Computed values

1. Si: silicon with 1 N and 2 Si added, structure 9c8300: PBEsol relative energy (starting structure = 0) -0.34 eV